{"formula": "Cs2V4O9", "sg": "P4_2/m", "xc": "r2SCAN+U", "computed bandgap energy [eV]": 2.21}